Computed values

## HfO2(-111) (monoclinic, clean surface), Cl atom (bonded to Si, and to Hf of the surface; Cl-Si 2.37 Å, Cl-surface Hf 2.70 Å; one of 2 alike) of intact adsorbed Si2Cl6, coverage = 0.76/nm2
HSE06 ΔSCF on r2SCAN+rVV10 geometries results
remark: its lab check passed, but had no case like this; at best metastable, as a reacted form is lower
EB(Cl 2p3/2) (adsorbate-free surface E_vac = 0, calibrated to one experimental line): 203.67 eV